Crystal	Space group	Case	Theory	Remark	Result
NaIn3P2Te2	P-4m2	-	N12	-	lowest ω_opt(Γ) (< 0 if imaginary) 40.74 cm-1
SSe7Sn3Zr	Cm	-	rVV10	-	lowest ω_opt(Γ) (< 0 if imaginary) 22.94 cm-1
Nb2O8TiW	Cmmm	-	DFT (PBEsol)	-	lowest ω_opt(Γ) (< 0 if imaginary) 110.3 cm-1
CoPd2	Immm	-	SevenNet-0 (machine-learned potential)	-	lowest ω_opt(Γ) (< 0 if imaginary) 107.8 cm-1
AlCe2Rh3	R-3m	-	DFT (PBEsol)	-	lowest ω_opt(Γ) (< 0 if imaginary) 74.46 cm-1
S3SeY4	Cmmm	-	PET-OMAD-S (machine-learned potential)	-	lowest ω_opt(Γ) (< 0 if imaginary) 84.41 cm-1
BaBi	P63/mmc	-	DFT (PBEsol)	-	lowest ω_opt(Γ) (< 0 if imaginary) -66.91 cm-1
FeGaMo	I4mm	-	PET-OMat-S (machine-learned potential)	-	lowest ω_opt(Γ) (< 0 if imaginary) 175.6 cm-1
C4NNb5	R-3m	-	DFT (PBEsol)	-	lowest ω_opt(Γ) (< 0 if imaginary) 106.0 cm-1
CsPF4	C2	-	PET-MAD-S 1.6 (machine-learned potential)	-	lowest ω_opt(Γ) (< 0 if imaginary) 62.50 cm-1
Co2MnNi8	C2/m	-	MACE-MPA-0 (machine-learned potential)	-	lowest ω_opt(Γ) (< 0 if imaginary) 140.6 cm-1
IrLiSnZr	F-43m	-	BLYP	-	lowest ω_opt(Γ) (< 0 if imaginary) 137.0 cm-1
La3O14Ta2Y3	C2	-	MACE-MPA-0 (machine-learned potential)	-	lowest ω_opt(Γ) (< 0 if imaginary) 75.99 cm-1
BrO6SrTl	P312	-	optB88-vdW	-	lowest ω_opt(Γ) (< 0 if imaginary) -33.78 cm-1
C10H18Br2N4S2Sn	P-1	at 0.5 GPa	rVV10	-	lowest ω_opt(Γ) (< 0 if imaginary) 38.66 cm-1
Mg2YSbO6	R3	-	SevenNet-0 (machine-learned potential)	-	lowest ω_opt(Γ) (< 0 if imaginary) 165.9 cm-1
F6PtTl2	P-3m1	-	PET-MAD-S 1.6 (machine-learned potential)	-	lowest ω_opt(Γ) (< 0 if imaginary) 39.97 cm-1
C11H20P2O3	P1	-	r2SCAN+D3(BJ)	doubtful: the cell isn't fully relaxed	lowest ω_opt(Γ) (< 0 if imaginary) 38.20 cm-1; orientationally averaged electronic relative permittivity εr,∞ 2.595; directionally averaged long-wavelength refractive index 1.611
oxammite (C2H10N2O5)	-	-	HSE06+D3(BJ)	-	lowest ω_opt(Γ) (< 0 if imaginary) 75.78 cm-1
RhSn5U	P4/mmm	-	PET-OMat-S (machine-learned potential)	-	lowest ω_opt(Γ) (< 0 if imaginary) 42.39 cm-1
C5Si2TaTi2	P3m1	-	MACE-MPA-0 (machine-learned potential)	-	lowest ω_opt(Γ) (< 0 if imaginary) 65.56 cm-1
Ti3VWN5	R3m	-	MACE-MPA-0 (machine-learned potential)	-	lowest ω_opt(Γ) (< 0 if imaginary) 67.81 cm-1
Al5Cu4Rh	C2/m	-	DFT (PBEsol)	-	lowest ω_opt(Γ) (< 0 if imaginary) 97.71 cm-1
SnTiO3	I4/m	-	SevenNet-0 (machine-learned potential)	-	lowest ω_opt(Γ) (< 0 if imaginary) 14.33 cm-1